Calculated properties

* C6H5CuN4O2S [P21/c]: r2SCAN+rVV10 hole effective mass along [100] 2.4 m_0